| Formula | Symmetry | System | Method | Result |
|---|---|---|---|---|
| ZrGaAl₂ | P4/mmm, no. 123 | Zrᵢ× defect, cell size N_atoms = 32 | DFT-PBEsol | density of states within about 0.4 eV of the Fermi level 0.443 states/eV per atom |
| Ta₃W₂Mo₃ | Immm, no. 71 | - | BEEF-vdW | density of states within about 0.2 eV of the Fermi level 0.466 states/eV per atom |